Formula & Symmetry & Functional & Result \\
\hline
B1 Hf1 Ir1 Rh2 & P4/mmm & r2SCAN meta-GGA & imaginary part of the interband dielectric function at 3 eV 23; imaginary part of the interband dielectric function at 5 eV 12 \\
Ti6Ir2N & C2/m & r2SCAN meta-GGA & imaginary part of the interband dielectric function at 3 eV 16; imaginary part of the interband dielectric function at 5 eV 9.0 \\
Nb6SnSb & Pm-3 & r2SCAN meta-GGA & imaginary part of the interband dielectric function at 0.5 eV 78; imaginary part of the interband dielectric function at 0.75 eV 51; imaginary part of the interband dielectric function at 1 eV 39; imaginary part of the interband dielectric function at 1.25 eV 40; imaginary part of the interband dielectric function at 1.5 eV 38; imaginary part of the interband dielectric function at 2 eV 26 \\
Ba2 Ge1 Mg4 Si3 & P-4m2 & r2SCAN meta-GGA & imaginary part of the interband dielectric function at 0.5 eV 22; imaginary part of the interband dielectric function at 0.75 eV 9.6; imaginary part of the interband dielectric function at 1 eV 6.4; imaginary part of the interband dielectric function at 1.25 eV 5.4; imaginary part of the interband dielectric function at 1.5 eV 5.9; imaginary part of the interband dielectric function at 2 eV 9.9 \\
Ni6 Sb1 W1 & Pmm2 & r2SCAN meta-GGA & imaginary part of the interband dielectric function at 0.5 eV 60; imaginary part of the interband dielectric function at 0.75 eV 46; imaginary part of the interband dielectric function at 1 eV 37; imaginary part of the interband dielectric function at 1.25 eV 34; imaginary part of the interband dielectric function at 1.5 eV 35; imaginary part of the interband dielectric function at 2 eV 32 \\
In4 Rh2 Y3 & P-6 & r2SCAN meta-GGA & imaginary part of the interband dielectric function at 0.5 eV 64; imaginary part of the interband dielectric function at 0.75 eV 40; imaginary part of the interband dielectric function at 1 eV 18; imaginary part of the interband dielectric function at 1.25 eV 20; imaginary part of the interband dielectric function at 1.5 eV 20; imaginary part of the interband dielectric function at 2 eV 21 \\
Ca1 In3 Pt2 & Pn-3m & r2SCAN meta-GGA & imaginary part of the interband dielectric function at 3 eV 9.4; imaginary part of the interband dielectric function at 5 eV 4.3 \\
Bi1 Ga4 Pd15 & P4/mmm & r2SCAN meta-GGA & imaginary part of the interband dielectric function at 0.5 eV 53; imaginary part of the interband dielectric function at 0.75 eV 34; imaginary part of the interband dielectric function at 1 eV 32; imaginary part of the interband dielectric function at 1.25 eV 39; imaginary part of the interband dielectric function at 1.5 eV 41; imaginary part of the interband dielectric function at 2 eV 31 \\